DFT results

zinc(II) oxide (ZnO), Mn(Zn) by r2SCAN with HSE06 band edges -> transition level above valence band (+3/+2) 0.16 eV, transition level below conduction band (+3/+2) 2.37 eV